formula & method & result \\
\hline
Si hopping along Si²⁺-O-Si³⁺ at a Si(001)/SiO2 interface, model A (across 18: Si-O-Si 144°) & PET-MAD (a learned potential) & E$_f$ (relative to the atom in c-Si) 4.16 eV; total-energy change for the migration step 0.393 eV \\
a-SiO$_2$ model D with Rb hopping by the O-Si(IV)-O route around site 16 (Si-O-Si = 115° and 123°) & PET-MAD (a learned potential) & E$_f$ (relative to the atom in c-Si) -7.51 eV; total-energy change for the migration step -1.02 eV \\
Ge hopping along O-Si⁴⁺-O at a Si(110)/SiO2 interface, model D (around 20: Si-O-Si 140° and 144°) at -5.0% strain & PET-MAD (a learned potential) & E$_f$ (relative to the atom in c-Si) 4.42 eV; energy barrier for the hop 0.482 eV \\
elementary Pb diffusion step along Si(+1)–O–Si(+4) at crossing 15 (143° Si–O–Si angle) of the -0.1%-strained model A Si(110)–SiO$_2$ boundary & PET-MAD (a learned potential) & E$_f$ (relative to the atom in c-Si) 1.37 eV; total-energy change for the migration step 2.07 eV \\
Pb hopping along O-Ge(for Si⁴⁺)-O at a Si(111)/SiO2 interface, model A (around 1: Si-O-Si 117° and 117°) & HSE06 & E$_f$ (relative to the atom in c-Si) 0.696 eV; total-energy change for the migration step 0.581 eV \\
S migration along Si²⁺-O-Si⁴⁺ at the Si(001)/SiO$_2$ interface (model A, across site 15, Si-O-Si angle 142°) & HSE06 (CP2K, on relaxed structures) & E$_f$ (relative to the atom in c-Si) 1.08 eV; energy barrier for the hop 0.853 eV \\
O–Si(IV)–O jump of magnesium around site 50 in model E of amorphous SiO$_2$ (∠Si–O–Si = 125° and 131°) & HSE06 (VASP, on a learned potential's structure) & E$_f$ (relative to the atom in c-Si) 0.304 eV; energy barrier for the hop 0.535 eV \\
B hopping along Si⁰-C(for Si³⁺)-O at a rough Si(001)/SiO2 interface (entry 19: Si-Si 2.35 Å, Si-O-Si 140°) & PET-MAD (a learned potential) & E$_f$ (relative to the atom in c-Si) 1.96 eV; energy barrier for the hop 0.117 eV \\
arsenic diffusion via the Si¹⁺-O-Sn route with tin substituted for Si⁴⁺ in model A of the Si(110)/SiO$_2$ interface (across path 34, Si-O-Si bond angle 164°) at a strain of +0.7% & PET-MAD (a learned potential) & E$_f$ (relative to the atom in c-Si) 3.25 eV; total-energy change for the migration step -0.797 eV \\
Zn hopping along O-Si⁴⁺-O in amorphous SiO2, model A (around 80: Si-O-Si 138° and 171°) at +4.0% strain & HSE06 & E$_f$ (relative to the atom in c-Si) 1.21 eV; total-energy change for the migration step 0.202 eV \\
tellurium diffusing by the O-Si⁴⁺-O route where SiO$_2$ meets the Si(001) substrate (interface model A, around site 32, Si-O-Si bridging angles 167° and 165°) & PET-MAD (a learned potential) & E$_f$ (relative to the atom in c-Si) 2.87 eV; energy barrier for the hop 1.04 eV \\
aluminum diffusing by the O-Si⁴⁺-O route where SiO$_2$ meets the Si(111) substrate (interface model A, around site 3, Si-O-Si bridging angles 117° and 130°) & PET-MAD (a learned potential) & E$_f$ (relative to the atom in c-Si) 2.39 eV; total-energy change for the migration step -0.329 eV \\